Simulation summary

Q: What does HSE give for zinc selenide (ZnSe) (Pmmn, No. 59)?
A: The calculated E_g is 2.42 eV.
Experiment gives ZnSe (cubic, F-43m) a band gap of 2.67 eV (300 K).

Task: estimate the r2SCAN+D3(BJ) result for a (010)-oriented surface of V3Cu intermetallic (Cmmm, No. 65) (t_film = 5.8 Å).
Answer: calculated E_g 0.00 eV

Q: What does HSE give for a (110)-oriented surface of BaYPt2 intermetallic (P4/mmm, No. 123) (t_film = 7.5 Å)?
A: The calculated E_g is 0.00 eV.

Q: What does DD-RSH-CAM give for Ba3SrTaNbO9 (P3m1, No. 156)?
A: The calculated E_g is 5.75 eV.

Task: estimate the GGA-PBEsol result for copper mercury gallium telluride (CuHg2GaTe4) (I-42m, No. 121).
Answer: calculated E_g 0.00 eV

Q: What does HSE give for a (010)-oriented surface of BaZnGa intermetallic (Pnma, No. 62) (t_film = 7.3 Å)?
A: The calculated E_g is 0.00 eV.

Task: estimate the DFT-LDA result for a (010)-oriented surface of manganese iron sulfide (MnFeS3) (P21/m, No. 11) (t_film = 8.1 Å) (remark: doubtful).
Answer: calculated E_g 0.00 eV

Q: What does PBEsol+DMFT give for chromium gallium germanide (Cr6GaGe) (Pm-3, No. 200)?
A: The calculated E_g is 0.00 eV.

Q: What does HISS give for a (100) film of Au3SbBi2 (about 14 Å thick ({11-20} on the underlying hexagonal axes), with As for the outermost Bi)?
A: The calculated E_g is 0.00 eV.

Task: estimate the HSE result for the (101) surface of La5AgIn4 (P4/mmm) (10.9 Å film).
Answer: calculated E_g 0.00 eV

Q: What does HSE give for a (110)-oriented surface of hafnium zirconium iridium nitride (Hf2ZrIrN) (Cmcm, No. 63) (t_film = 6.2 Å)?
A: The calculated E_g is 0.00 eV.

Q: What does r²SCAN give for TaVMn2Co4 intermetallic (P4/mmm, No. 123)?
A: The calculated E_g is 0.00 eV.

Q: What does HISS+SOC give for Ba2HgO2Br2 (C2/m, No. 12)?
A: The calculated E_g is 5.44 eV.

Task: estimate the GGA-PBEsol result for the (101) surface of PtGaSi (P4/nmm) (10.1 Å film).
Answer: calculated E_g 0.00 eV

Q: What does GLLB-SC give for Y2SSe2 (C2/m)?
A: The calculated E_g is 2.95 eV.

Task: estimate the HSEsol result for the (11-20) surface of YbHgSn (P63mc) (7.2 Å film) (remark: doubtful).
Answer: calculated E_g 0.21 eV